Cs3Pb2PaO6 (space group P-3m1, #164) by r²SCAN => calculated minimum direct band gap 3.04 eV, calculated Eg^SOC 2.92 eV
Na3LaBi2S6 (space group C2/m, #12) by HSE06 => calculated minimum direct band gap 3.10 eV, calculated Eg^SOC 2.28 eV, calculated smallest same-k valence-to-conduction gap with SOC 2.42 eV
TiNb3O6 (space group R-3, #148) by HSE06 => calculated minimum direct band gap 1.54 eV, calculated Eg^SOC 1.37 eV
Ag8GeTe6 (space group P1) by r²SCAN+rVV10 => calculated minimum direct band gap 0.13 eV, calculated Eg^SOC 0.00 eV; vs measured: Ag8GeTe6 (F-43m): optical gap = 0.47 eV (295 K, absorption edge)
TlBi2PuO8 (space group C2/m) by HSE06 => calculated minimum direct band gap 1.34 eV
Ti2TeS6 (space group C2/m) by HSE06 => calculated minimum direct band gap 0.92 eV, calculated Eg^SOC 0.65 eV, calculated smallest same-k valence-to-conduction gap with SOC 0.91 eV
Cu(O2)(SeO3) (space group P21/c) by HSE06 => calculated minimum direct band gap 3.36 eV
NH4V(NH3)O(PO4) (space group P2_1, #4) by HSE06 => calculated minimum direct band gap 4.24 eV
Rb2Ni2CoS4 (space group Fmmm, #69) by HSE06 => calculated minimum direct band gap 2.36 eV
LiAl(PO4)F (space group P-1) by HSE06 => calculated minimum direct band gap 8.19 eV, calculated Eg^SOC 8.14 eV
CsCeCo2F8 (space group R-3, #148) by HSE06 => calculated minimum direct band gap 3.99 eV
Ce2BrCl5 (space group Pm, #6) by HSE06 => calculated minimum direct band gap 4.64 eV